Calculated properties

Task: estimate the rev-vdW-DF2 with spin-orbit coupling result for a bilayer of PtSSe (Se-Pt-S from the bottom) on H-MoTe2 in AbA BaC stacking (sites lettered from the bottom, anions in capitals, strained to a common lattice) (remark: not checked against measurements).
Answer: vacuum-aligned VBM at K (upper-side vacuum) -5.902 eV, contribution of layer 1 from the bottom to the valence band maximum 98 %, contribution of layer 2 from the bottom to the valence band maximum 2 %, E_CBM at wave vector 0.70 × ΓK w.r.t. the vacuum above the top surface -5.166 eV, CBM weight on layer 1 from the bottom 16 % and CBM weight on layer 2 from the bottom 84 %

Task: estimate the rev-vdW-DF2 result for a bilayer of GaSe-type GaInS2 (S-In-Ga-S from the bottom) on SnSe2 in AbC AbbA stacking (sites lettered from the bottom, anions in capitals, strained to a common lattice) (remark: not checked against measurements).
Answer: valence-band maximum (VBM) vs. vacuum above the slab -5.765 eV and conduction band edge Ec relative to the vacuum level on the upper side -5.125 eV

Q: What does optB86b-vdW give for a 3R-like WSi2N4 homobilayer with the stacking sequence AbBcBbA BcCaCcB (under a vertical pressure of 8 GPa, sites lettered from the bottom, anions in capitals) (remark: not checked against measurements)?
A: The valence-band maximum (VBM) vs. vacuum above the slab is -4.734 eV and the conduction band edge Ec relative to the vacuum level on the upper side is -3.164 eV.